First-principles data

Crystal & Symmetry & Functional & Formation energy per atom [eV/atom] \\
\hline
ScZr₂Bi & Cmcm, #63 & DFT (PBEsol) & -0.44 \\